ScNiAl5Si3 (R3m, no. 160) by DFT-r2SCAN → density ρ 2.93 g/cm3, E_hull (compound itself excluded from the hull) 85 meV/atom, cohesive energy 4.33 eV per atom, electronic density of states at the Fermi level N(E_F) 0.26 per eV per atom
CsInSe2 (I4/mcm, no. 140) by r2SCANh → formation energy -1.15 eV per atom
Ba3Lu2O6 (R-3c) by DFT-PBEsol → magnetic moment per atom 0.00 Bohr magnetons per atom
CsMg2Zn2P3 (P4/mmm) by DFT-r2SCAN → magnetic moment per atom 0.00 Bohr magnetons per atom
RbYb2Br5 (I4/mcm) by r2SCAN+rVV10 → magnetic moment per atom 0.00 Bohr magnetons per atom
FeCrBr6 (R3, no. 146) by r2SCAN+rVV10 → formation energy -0.88 eV per atom
Ca2BeF6 (C2, no. 5) by r2SCAN+rVV10 → density ρ 3.10 g/cm3, E_hull (compound itself excluded from the hull) 51 meV/atom, cohesive energy 5.50 eV per atom
layered LiMoO2 (R-3m) by DFT-r2SCAN → average volume per atom 8.9 Å^3/atom
NiBe4B (R3m, no. 160) by DFT-r2SCAN → formation energy -0.18 eV per atom
MnOF (P21/c, no. 14) by r2SCAN+U → magnetic moment per atom 0.00 Bohr magnetons per atom
YMoN2I2 (P21/m, no. 11) by r2SCAN+D4 → density ρ 5.16 g/cm3, E_hull (compound itself excluded from the hull) 168 meV/atom
TaBS4 (I222, no. 23) by r2SCAN+rVV10 → average volume per atom 23.4 Å^3/atom
Sillén X1 phase BaBiO2Br by r2SCAN+rVV10 → formation energy -2.19 eV per atom
Ru2B (Pnnm, no. 58) by DFT-PBE → formation energy 0.00 eV per atom
HgAu2SnSe4 (Pc) by r2SCAN+rVV10 → B_0 25 GPa
Li13Co6RuO20 (Cm) by r2SCAN+U (remark: the magnetic order is undecided) → highest magnetic moment on any atom 1.41 μB, μ_0M_s 0.00 T, min(E_non-FM) − E_FM -2 meV per magnetic atom
(111)-oriented ZrNbOs2 surface (Fm-3m, no. 225) by DFT-r2SCAN → specific surface energy 2.37 J m-2
AgAl5S8 (F-43m, no. 216) by DFT-PBEsol → formation energy -1.00 eV per atom
ScBe2CN (P3m1) by r2SCAN+rVV10 → calculated band gap 0.77 eV
KVO2 (R-3m, no. 166) by DFT-r2SCAN → bulk modulus (K) 120 GPa, shear modulus G 70 GPa, elastic modulus (E) 176 GPa
LiNb(BO3)2 (R-3, no. 148) by DFT-HSE06 → calculated band gap 5.06 eV
BiVO4 (P21/m) by DFT-PBE → magnetic moment per atom 0.00 Bohr magnetons per atom
NbFe4Si2 (P42/mnm), double counting: fixed, kelvin: 600 by PBEsol+DMFT at 600 K with a fixed double counting, paramagnetic → DMFT bandgap E_g in the PM phase 0.0 eV, DMFT mass enhancement 2.1, electronic specific heat coefficient γ per formula unit from dynamical mean-field theory 71.1 mJ/(mol K²), maximum persistent local magnetic moment along one axis in the paramagnetic state (DMFT) 0.9 μB, largest instantaneous local magnetic moment along one axis from DMFT 1.96 μB
Hf3Ta2Si3N (P63/mcm, no. 193) by DFT-r2SCAN → formation energy -1.08 eV per atom